uncoated rutile-phase TiO2(110), ordered monolayer of the alcohol C12H26O (R-OH → RO* + H*, R = dodecyl, H* on a surface anion), grafting density 5.23 molecules/nm², 2 per simulation cell
functional: rev-vdW-DF2
remark: this kind of calculation missed its lab check; sensitive to the slab's thickness; not every molecule is bonded to the surface; protons moved, so the layer isn't quite the equation's product
monolayer thickness (top atom of the uncoated surface to top atom of the molecules, excluding H): 14.8 Å

clean gold (111) surface, ordered monolayer of the alkyne C8H6 (R-C≡CH → RCC* + ½ H2, R = phenyl), grafting density 3.43 molecules/nm², 1 per simulation cell
functional: rev-vdW-DF2
remark: this kind of calculation missed its lab check; without the herringbone reconstruction
monolayer thickness (top atom of the uncoated surface to top atom of the molecules, excluding H): 6.1 Å

clean rhodium (111) surface, ordered monolayer of the phosphonic acid C4H11O3P (R-PO(OH)2 → RPO3* + H2, R = butyl), grafting density 4.02 molecules/nm², 1 per simulation cell
functional: rev-vdW-DF2
remark: this kind of calculation missed its lab check
monolayer thickness (top atom of the uncoated surface to top atom of the molecules, excluding H): 6.9 Å

clean copper (100) surface, ordered monolayer of the phosphonic acid C11H26NO3P (R-PO(OH)2 → RPO3H* + ½ H2, R = 11-aminoundecyl), grafting density 4.51 molecules/nm², 2 per simulation cell
functional: rev-vdW-DF2
remark: this kind of calculation missed its lab check
monolayer thickness (top atom of the uncoated surface to top atom of the molecules, excluding H): 15.0 Å